Computed values

According to DFT (PBEsol), WVTaSi6 (Fmm2, No. 42) has a density of states within about 0.2 eV of the Fermi level of 0.304 states/eV per atom, a shear modulus (Hill average) of 163.0 GPa, a Young's modulus (Hill average) of 385.4 GPa, a Poisson's ratio (Hill average) of 0.182, a longitudinal speed of sound in a polycrystal of 7.239 km/s and a transverse speed of sound in a polycrystal of 4.513 km/s.
At the r2SCAN meta-GGA level, Pd2SrSi2(100) (I4/mmm, No. 139) (6.4 Å thick) shows a density of states within about 0.2 eV of the Fermi level of 0.448 states/eV per atom.